First-principles data

formula, symmetry, system, functional, remark, result
"bare θ-TaN(0001), ending in Ta", -, "C atom (in C4H12NSi; bonded to 3 H and N; C-N 1.47 Å) of reacted SiMe2(NMe2)2 (split into C4H12NSi (on Ta) and C2H6N (on Ta)), adsorbed at an areal density of 1.12/nm²", RPBE ΔSCF on r2SCAN+rVV10 geometries, "not checked against measurements; the surface is metastable, as it has a lower form; other products may be lower", "core-level C 1s binding-energy shift (relative to C bonded to 3 H and N in gaseous SiMe2(NMe2)2, after adding the adsorbate-free surface's work function) -0.47 eV"
interstitial hydrogen in amorphous SnO₂, -, "model 3 (156 atoms/cell), Fermi level at EC, reservoir ½H₂", HSE06 (relaxed in HSE06), "a learned potential made the glass; the activation energy is too high, to judge by measurements on In-Ga-Zn oxides", lowest formation energy plus long-range migration barrier (charge +1) -0.58 eV
polar orthorhombic (Pca21) Hf0.5Zr0.5O2 with Li on 6.25% of the cation sites and compensating vacancies on 4.69% of the O sites, -, "stress-free, one quasi-random Hf15Zr15Li2O61 cell, uniform polarization reversal with oxygen crossing the cation planes, through Pbcm", r2SCAN+rVV10, this method missed its lab check; the polar phase is strongly distorted; real films switch at far lower fields, intrinsic coercive field from the path's steepest slope (forward) 20.4 MV/cm; intrinsic coercive field from the path's steepest slope (backward) 15.7 MV/cm
the reaction WI2* → WI* + I* on W(110), -, -, harmonic transition-state theory on optB88-vdW//rev-vdW-DF2, "the same calculation in rev-vdW-DF2 missed its lab check on barriers; a bond is so stretched that an adsorbate may be little more than its pieces; the barrier may be too low, as DFT didn't follow the whole path", log10 of the forward rate constant in s⁻¹ (200 °C) 11.1; log10 of the forward rate constant in s⁻¹ (300 °C) 11.3; log10 of the forward rate constant in s⁻¹ (400 °C) 11.4
pristine molybdenum (110) substrate, -, "surface Mo atom (bonded to 10 Mo, and to O of the adsorbate; 0.1 Å above the adsorbate-free surface's top heavy atom; one of 4 alike) beside intact adsorbed Ti(OiPr)4, adsorbed at an areal density of 0.65/nm²", PBEsol ΔSCF on r2SCAN+rVV10 geometries, "its lab check passed, but had no case like this", "core-level Mo 3d5/2 binding energy (from the Fermi level, calibrated to one measured line) 227.78 eV; core-level Mo 3d5/2 binding-energy shift (relative to the substrate's own line) -0.11 eV"
2H-AlN, -, "Hf_Al-Mg_Al complex, charge -1, spin 1/2, about Cs symmetry, nucleus: Al with 4 N at 1.87 to 1.91 Å, 3.25 Å from the atom with the most spin", DD-PBE0 on HSE06 geometries, the isotropic part lacks core polarization, isotropic ²⁷Al hyperfine coupling a 39.3 MHz; axial ²⁷Al hyperfine coupling b (A∥ = a + 2b) 1.77 MHz
"SiO₂ (amorphous, F coverage 4.1 nm⁻²)", -, "etch step (*O)3SiF + COF2(g) → (*O)2SiF2 + *OCOF (COF2 breaking the Si-O back bond), cleavage of the 1.64 Å bond of the Si initially coordinated by F at 1.56 Å and O at 1.61, 1.62 and 1.64 Å, cell area 1.45 nm²", transition-state theory on rev-vdW-DF2//r2SCAN+rVV10, "r2SCAN+rVV10 missed its lab check on barriers; one patch of a glass that a learned potential made; one site of one small amorphous model; the surface is metastable, as it has a lower form", "log10 of the rate of crossing the barrier in s⁻¹ (from the gas at 1 Torr, per free site, 25 °C) -23.0; log10 of the rate of crossing the barrier in s⁻¹ (from the gas at 1 Torr, per free site, 250 °C) -12.9; log10 of the rate of crossing the barrier in s⁻¹ (from the gas at 1 Torr, per free site, 600 °C) -7.3; log10 of the rate constant of crossing the barrier in s⁻¹ (from the adsorbed state, 25 °C) -16.1; log10 of the rate constant of crossing the barrier in s⁻¹ (from the adsorbed state, 250 °C) -4.4; log10 of the rate constant of crossing the barrier in s⁻¹ (from the adsorbed state, 600 °C) 1.9"
CHCHCCHCHCHCCH* → CHCHCCHCHCHCC* + H* on Rh(100), -, -, RPBE//rev-vdW-DF2, -, activation barrier from the adsorbed reactant 0.90 eV
nickel silicide (NiSi₂), Fm-3m, "silver diffusion via vacancies, replacing silicon, with a silicon-site vacancy as its partner", RPBE on r2SCAN geometries, not checked against measurements; an upper bound; activation energies built on it missed their lab check, migration barrier (in all three dimensions) 1.12 eV; top of the highest hop in which the guest moves (above the lowest guest-vacancy pair) 0.82 eV
H elimination from adsorbed SiH₄ to adsorbed SiH₃ on Si-terminated PtSi(011) (lattice axes b < a < c) carrying 10.1 F/nm², -, surface cell area 1.58 nm², harmonic transition-state theory on RPBE//rev-vdW-DF2, "the layer has a lower arrangement that the search missed; the surface itself rearranges; counts from the reactant's rearranged layer; the top may be too high, as its layer is in a higher form than the reactant's; may include a further rebuilding of the surface; the barrier may be too low, as DFT didn't follow the whole path", "log10 of the reaction probability per collision from the gas (300 °C, if the layer doesn't block it) -17.9"
B1 MgO, -, "Cu_Mg, charge +1, spin 1, about Oh symmetry, nucleus: O with 1 Cu at 2.03 Å and 5 Mg at 2.11 to 2.21 Å, 2.03 Å from the atom with the most spin, mean of 6 alike", HSE, -, principal ¹⁷O hyperfine value (smallest in size) -7.63 MHz; principal ¹⁷O hyperfine value (middle in size) -7.63 MHz; principal ¹⁷O hyperfine value (largest in size) -48.5 MHz; core-polarization part of the isotropic ¹⁷O hyperfine coupling 10.7 MHz
tantalum carbide (TaC), Fm-3m, "free-standing 1.16 nm thick (111) film, 9 atomic layers, Ta-terminated on both sides, T = 300 K, transport along [1-21]", PBEsol + non-self-consistent spin-orbit coupling on rescaled r2SCAN geometries, not checked against measurements, ballistic conductance per width (Fermi level shifted by -0.2 eV) 7.92 G₀/nm; ballistic conductance per width (Fermi level shifted by -0.1 eV) 6.33 G₀/nm; ballistic conductance per width (Fermi level shifted by +0.1 eV) 7.58 G₀/nm; ballistic conductance per width (Fermi level shifted by +0.2 eV) 8.21 G₀/nm
In interstitial near the amorphous Al₂O₃/amorphous InGaZn₄O₇ interface, -, "4.6 Å into the amorphous Al2O3 from interface 1, bonded to 5 O at charge +3, bonded to 1 Al + 3 O at charge +1", HSE, one site in one model, "net spin moment (charge state +3) 0.00 μB; length of the In atom's shortest bond, to O (charge state +3) 2.051 Å; intrinsic atomic orbital (IAO) charge of the In atom (charge state +3) 1.36 e"
"amorphous mixed oxide of indium, gallium and zinc in the atomic proportions 1:4:1", -, "O atom (neighbours Ga at 1.85 Å (which has 5 O), Ga at 1.85 Å (5 O), In at 2.07 Å (5 O); 3.45 Å from the defect) at interstitial H (charge -1; as H on metal; nearest metals In at 1.8 Å, Ga at 2.2 Å, Ga at 2.5 Å, Ga at 2.7 Å and In at 2.8 Å)", LAK on r2SCAN geometries, such values missed their lab check; a learned potential made the glass; usually not the lowest form at this charge; includes a lasting rearrangement of the glass, quadrupole coupling C_Q of ¹⁷O 4.35 MHz; field-gradient asymmetry η 0.63
electron-impact ion-pair formation from gas-phase Mn(SiH₃)(CO)₄ yielding Mn(CO)₄⁺ and SiH₃⁻, -, -, PBE0-D3(BJ)//ωB97X-D3(BJ), not checked against measurements; a ground state's spin is unsure, thermochemical threshold energy at 0 K 8.17 eV
elementary step SiH₃Cl* → SiH₂Cl* + H* on the Si termination of TaSi₂(10-12) at 9.2 nm⁻² Cl precoverage, -, surface cell area 1.53 nm², rev-vdW-DF2, "this method missed its lab check on clean surfaces' barriers; the layer has a lower arrangement that the search missed; the barrier may be too high, as the path starts above the reactants' lowest state; the surface itself rearranges; counts from the reactant's rearranged layer; the top may be too high, as its layer is in a higher form than the reactant's; may include a further rebuilding of the surface; the layer is metastable", energy of the transition state relative to the gas-phase reactant 1.32 eV
bare GaN(10-10) surface, -, "ordered monolayer of the alcohol C10H5F17O (R-OH → RO* + H*, R = 1H,1H,2H,2H-perfluorodecyl, H* on a surface anion), coverage 3.04 molecules nm⁻², 1 per surface cell", BEEF-vdW on rev-vdW-DF2 geometries, not checked against measurements, "reaction energy per molecule (from the uncoated surface and the gas, negative if favourable) -3.18 eV"
niobium nitride (Nb₂N), P-31m, fluorine hopping between interstitial positions, r²SCAN, "not checked against measurements; one hop wasn't confirmed by a DFT saddle, so a barrier may be higher", migration barrier for diffusion within the (001) plane (without zero-point energy) 0.66 eV; migration barrier for diffusion within the (001) plane (with zero-point energy) 0.61 eV
"hydroxylated anatase TiO2(001), with 4.7 terminal OH per nm²", -, "surface O atom (bonded to 2 Ti, and to Ti of the adsorbate; 1.0 Å below the adsorbate-free surface's top heavy atom) beside the adsorbed product of the step O-H* + TiCl4 → O-TiCl3* + HCl, coverage 0.78 per nm²", PBEsol ΔSCF on r2SCAN+rVV10 geometries, "its lab check passed, but had no case like this; the real surface's full reconstruction is left out; the product may have lower forms", "core-level O 1s binding energy (from the vacuum level of the adsorbate-free surface, calibrated to one measured line) 535.96 eV; core-level O 1s binding-energy shift (relative to the substrate's own line) 0.27 eV"
amorphous oxide of Ga and Zn in the atomic ratio 5:1, -, "O atom (neighbours Ga at 1.83 Å (which has 4 O), Ga at 1.95 Å (5 O), Zn at 2.07 Å (4 O)), non-defective cell, melt-quench realization 3, spectrum broadened by 1 eV, photon energies calibrated using the experimental ZnO peak", r2SCAN with a full core hole, not checked against measurements; a learned potential made the glass, peak cross-section of the O K-edge absorption (1st of 3 peaks) 1.27 Mb; peak cross-section of the O K-edge absorption (2nd of 3 peaks) 0.83 Mb; peak cross-section of the O K-edge absorption (3rd of 3 peaks) 0.62 Mb
the reaction Ni(CO)* → Ni* + CO* on Ni/Si-terminated NiSi(010) (axes b < a < c), -, -, RPBE//rev-vdW-DF2, this method puts whole depositions too far uphill, reaction energy (each species adsorbed separately) 0.49 eV
hexagonal BN, -, "B_N-C_N complex, at the measured lattice, charge 0, spin 1/2, about C1 symmetry, nucleus: C with 4 B at 1.50 to 1.87 Å, part of the defect, 1.87 Å from the atom with the most spin", HSE, -, principal ¹³C hyperfine value (smallest in size) 2.36 MHz; principal ¹³C hyperfine value (middle in size) 3.92 MHz; principal ¹³C hyperfine value (largest in size) 31.0 MHz; core-polarization part of the isotropic ¹³C hyperfine coupling -8.82 MHz
TiAl intermetallic, P4/mmm, "free-standing 1.85 nm thick (111) film, slab of 8 atomic layers, T = 300 K, current in the [11-2] direction, Miller indices based on the 4-atom cell", r²SCAN, "not checked against measurements; a lower magnetic state may have been missed; magnetic here, unlike the bulk, perhaps spuriously; functionals differ widely on its moments", ballistic conductance per width (Fermi level shifted by -0.2 eV) 11.0 G₀/nm; ballistic conductance per width (Fermi level shifted by -0.1 eV) 11.2 G₀/nm; ballistic conductance per width (Fermi level shifted by +0.1 eV) 11.0 G₀/nm; ballistic conductance per width (Fermi level shifted by +0.2 eV) 11.3 G₀/nm
"Zn-substituted InAlP₂ (P-4m2, 3.12% of In atoms replaced, dopant density 3.4×10²⁰ cm⁻³)", -, "ordered alloy, periodic dopants in charge state q = 0, undoped lattice parameters from r2SCAN, w/o SOC", r²SCAN, the same calculation in HSE06 missed its lab check, optical effective mass of the holes 0.601 m_e; unscreened plasma energy 0.884 eV